DFT results

- chalcopyrite CuGaSe2 (space group I-42d): DFT-PBEsol (remark: doubtful: the gap is so narrow that the bands may be crossed or inverted) calculated band gap 0.10 eV; vs expt.: band gap 1.68 eV (chalcopyrite, 300 K)
- cubic BaPtGa (001) surface (space group P213), t_film = 10.2 Å: hybrid DFT (HSE06) calculated band gap 0.00 eV
- hexagonal CrMo2CN2 (11-20) surface (space group P-6m2), t_film = 8.5 Å: hybrid DFT (HSE06) calculated band gap 0.00 eV
- Ti4Fe2As3, (010) film, film thickness ca. 11 Å, Miller–Bravais indices {10-10} in the hexagonal parent, Nb substitution at the outermost Ti positions: DFT-PBEsol calculated band gap 0.00 eV
- hexagonal La2LuScO6 (space group P-6m2): hybrid DFT (HSE06) calculated band gap 4.89 eV
- iron metagermanate clinopyroxene (001) surface, t_film = 7.5 Å: hybrid DFT (HSE06) (remark: doubtful) calculated band gap 1.54 eV
- rhombohedral Ba2RhNi2 (11-20) surface (space group R-3m), t_film = 8.5 Å: HISS calculated band gap 0.00 eV
- hexagonal CaPtGa (11-20) surface (space group P-6m2), t_film = 10.7 Å: hybrid DFT (HSE06) calculated band gap 0.00 eV
- orthorhombic SrS3 (strontium trisulfide) (space group Aea2), (010)-oriented surface, t_film = 12.1 Å: hybrid DFT (HSE06) calculated band gap 2.25 eV
- TiNb2B2 (space group P4/mbm), (100) surface, 12.2 Å film: DFT-PBEsol calculated band gap 0.00 eV
- tetragonal PbClI (100) surface (space group P4/nmm), t_film = 11.8 Å: hybrid DFT (HSE06) calculated band gap 3.27 eV
- monoclinic CaIn3Bi2 (001) surface (space group C2/c), t_film = 13.2 Å: hybrid DFT (HSE06) calculated band gap 0.00 eV
- tetragonal Y6Pd4MgGa (space group I4/mmm): HISS calculated band gap 0.00 eV
- hexagonal Ga3Bi (0001) surface (space group P63/mmc), t_film = 4.6 Å: DFT-PBEsol calculated band gap 0.00 eV
- orthorhombic CdHgS2 (100) surface (space group Pna21), t_film = 10.8 Å: sX-LDA calculated band gap 1.59 eV
- cubic MgScRhPd (space group F-43m): hybrid DFT (HSE06) calculated band gap 0.00 eV
- Y6CSe3S2 (space group C2/m), (010) surface, 11.6 Å film: optB86b-vdW calculated band gap 0.00 eV
- SrMnRhGe2, (100) film, about 8 Å thick, with titanium in place of the outermost manganese: HISS calculated band gap 0.00 eV
- monoclinic Ag4SiGeS6 (space group Cm): evGW0@r²SCAN calculated band gap 2.17 eV
- tetragonal In8Al (100) surface (space group I4/mmm), t_film = 15.2 Å: HISS calculated band gap 0.00 eV
- tetragonal BaFeRhAs2 (space group I-4m2): PBEsol+DMFT calculated band gap 0.00 eV
- Ba2Y2O5 (space group C2/m), (010) surface, 4.3 Å film: hybrid DFT (HSE06) calculated band gap 3.58 eV
- TlCuTiTe3 (space group P21/m): hybrid DFT (HSE06) calculated band gap 0.55 eV
- orthorhombic SiS (silicon monosulfide) (space group Imma): evGW0@r²SCAN calculated band gap 1.24 eV